First-principles data

We ran r2SCAN on an O atom (bonded to 2 Ga and 1 Zn; 3.76 Å from the defect) at interstitial H (charge +1; as a hydroxyl; nearest metals Ga at 2.4 Å, Ga at 2.4 Å, Ga at 2.8 Å, Zn at 2.9 Å and Ga at 3.0 Å) in amorphous Ga-Zn oxide (Ga:Zn = 5:1) (remark: such values missed their lab check; a learned potential made the glass) and found that its quadrupole coupling C_Q of ¹⁷O is 6.18 MHz and its field-gradient asymmetry η is 0.05.

When the reaction Al(CH3CH(CH2)CH3)2(CH2CHCH2)* → Al(CH3CH(CH2)CH3)2* + CH2CHCH2* on Al-terminated NiAl(100) is calculated with harmonic transition-state theory on r2SCAN+rVV10//rev-vdW-DF2 (remark: the same calculation in rev-vdW-DF2 missed its lab check on barriers), the log10 of the forward rate constant in s⁻¹ (200 °C) is 9.0, the log10 of the forward rate constant in s⁻¹ (300 °C) is 9.7, the log10 of the forward rate constant in s⁻¹ (400 °C) is 10.2, the log10 of the backward rate constant in s⁻¹ (300 °C, per site at unit coverages) is 5.5 and the log10 of the reaction probability per collision from the gas (300 °C) is 0.0.

When the F-43m ZnTe host with phosphorus incorporated at 1.56% of the tellurium lattice positions (2.8×10²⁰ cm⁻³) (periodic impurity array (q = 0), undoped r2SCAN+rVV10 latt. params., w/o SOC) is calculated with r2SCAN (remark: not checked against measurements), the dopant scattering potential for holes (rms matrix element times cell volume, between states 0.45 Å⁻¹ apart and 0.14 eV from the band edge) is 20 eV Å³.

When substitutional technetium on the zirconium site in monoclinic ZrO<sub>2</sub> in P2<sub>1</sub>/c (charge -3, spin 1, about C1 symmetry, nucleus: Zr with 7 O at 2.13 to 2.30 Å and 1 Tc at 2.71 Å, 2.71 Å from the atom with the most spin) is calculated with DD-PBE0 on HSE06 geometries (remark: hardly checked against measurements for such a metal; this charge is never the stable one; the ground state is unsure; the isotropic part is numerically unsure by about 3 MHz; the isotropic part lacks core polarization), the isotropic ⁹¹Zr hyperfine coupling a is -2.77 MHz.